Computed values

Task: estimate the PBEsol result for Ni3CoPd2Fe2Mn4 [#107].
Answer: unit-cell parameter a 3.896 Å, length of lattice vector c 19.43 Å, D_calc 8.774 g/cm3 and average nearest-neighbor distance 2.488 Å

Q: What does MS0 give for La2UO6 [#164]?
A: The calculated bandgap energy is 2.0 eV.